Simulation summary

[r2SCAN+rVV10] Gd-doped polar orthorhombic HfO2 (Pca2₁) with Gd on 6.25% of cation sites and charge-compensating vacancies on 1.56% of O sites, clamped to the polar phase's (001) plane at +3% biaxial strain, in its own lowest orientation, one quasi-random Hf30Gd2O63 cell: effective coordination number of Gd = 6.3, average length of bonds to Gd = 2.310 angstrom, effective coordination number of Hf = 6.4, average length of bonds to Hf = 2.134 angstrom, effective coordination number of O = 3.2, average length of bonds to O = 2.141 angstrom